DFT results

LiGeSi$_7$ (#215) was studied in HSE06 hybrid DFT, where its theoretical energy band gap equals 0.00 eV.

Within r2SCAN meta-GGA, silver palladium sulfide (AgPd$_7$S$_8$) (#10) is found to have a theoretical energy band gap of 0.00 eV.

ZnAl2GeAs4 (I-42m) was studied in DD-r2SCANH with spin-orbit coupling, where its theoretical energy band gap equals 1.55 eV.

strontium ruthenium oxide (Sr$_3$Ru$_3$O$_{13}$) (#2) was studied in HSE06 hybrid DFT, where its theoretical energy band gap equals 0.00 eV.

PtYSbO$_6$ (#163) was studied in HSE06 hybrid DFT, where its theoretical energy band gap equals 4.21 eV.

Ca$_7$Ge$_2$S$_6$ (#166) was studied in HSE06 hybrid DFT, where its theoretical energy band gap equals 1.34 eV.

Within HSE06 hybrid DFT, bismuth niobium oxide (BiNb$_9$O$_{25}$) (#82) is found to have a theoretical energy band gap of 2.91 eV.

cesium zirconium oxide (Cs$_4$Zr$_5$O$_{12}$) (#194) was studied in r2SCAN+rVV10, where its theoretical energy band gap equals 4.08 eV.

calcium nickel silicide (Ca$_2$NiSi$_3$) (#69) was studied in DFT (PBEsol), where its theoretical energy band gap equals 0.00 eV.

strontium calcium copper oxide (Sr$_8$Ca$_7$CuO$_{16}$) (#69) was studied in r2SCAN0, where its theoretical energy band gap equals 4.63 eV.

Within an optimally tuned hybrid with spin-orbit coupling, Li$_3$Cu(SO$_4$)$_2$·2H$_2$O (#1) is found to have a theoretical energy band gap of 6.69 eV.

Ti5VC3 (C2/m) was studied in r2SCAN meta-GGA, where its theoretical energy band gap equals 0.00 eV.